Formula	Space group	Functional	Compression modulus [GPa]	measured
rhombohedral Sb2Te3	R-3m, No. 166	HSEsol, Reuss's bound, as under hydrostatic pressure	28	bulk modulus 44.8 GPa (single crystal)
rock-salt KI	-	HSE06	11	bulk modulus 11.7 GPa (rocksalt, 293 K)